First-principles data

r2SCAN predicts that BaLa₂In₃ in P4/mmm, No. 123 has an electrons per atom (filled shells, In 5s) of 1.3, a band centre from the Fermi level (filled shells, In 5s) of -5.25 eV, an electrons per atom (filled shells, In 5p) of 2.2 and a band centre from the Fermi level (filled shells, In 5p) of -1.34 eV.